Calculated properties

| Formula | Symmetry | Theory | Result |
|---|---|---|---|
| LiGaTe2 (lithium gallium ditelluride) | No. 166 | DFT (PBE) | density of states within about 0.2 eV of the Fermi level 0.383 states/eV per atom; mean Fermi velocity 4.415 10⁵ m/s |
| SmScIr4 | No. 216 | DFT (PBEsol) | density of states within about 0.2 eV of the Fermi level 2.084 states/eV per atom; spin polarisation near the Fermi level 73.73 %; largest spin moment on one atom 5.266 μB |